First-principles data

| crystal | symmetry | system | functional | remark | result |
|---|---|---|---|---|---|
| La₂SbSe | Imma | - | AM05 | - | density of states N(E) averaged over approximately EF ± 0.4 eV 0.441 states/eV per atom |
| Pd₄SrO₈ | R3̄m | biaxial ε∥ = +3%, (0001) plane | revTPSS | doubtful: the average over energy may be far from the value at the Fermi level itself, and can even change the other way | density of states N(E) averaged over approximately EF ± 0.4 eV 0.735 states/eV per atom |
| CoTiSi | Pnma | -1% strain applied along the [100] axis | vdW-DF3-opt2 | - | density of states N(E) averaged over approximately EF ± 0.4 eV 0.766 states/eV per atom |
| RhCuZrMg | P4̄2m | - | r²SCAN+rVV10 | - | density of states N(E) averaged over approximately EF ± 0.4 eV 0.581 states/eV per atom |
| Nb8Mo6FeNi | Fmmm | - | GGA-PBEsol | - | density of states N(E) averaged over approximately EF ± 0.4 eV 0.783 states/eV per atom |
| Sn₃In₅AuPd₃ | Cm | at the lattice parameters of Cu₃AuIn₅Sn₃ | GGA-PBEsol | - | density of states N(E) averaged over approximately EF ± 0.4 eV 0.336 states/eV per atom |
| GaInMo₂O₈ | Imm2 | [001], [010] shear strain component = +4.5% | MS-B86bl | - | density of states N(E) averaged over approximately EF ± 0.4 eV 0.252 states/eV per atom; spin polarization near EF 71.36 %; largest atomic spin magnetic moment 1.214 μ_B |
| Mn13CoIr2 | P4/mmm | - | HSE03 | doubtful: it relaxed to a cell whose proportions differ from the given one's by over 8% | density of states N(E) averaged over approximately EF ± 0.4 eV 0.462 states/eV per atom; spin polarization near EF -43.82 %; largest atomic spin magnetic moment 4.296 μ_B |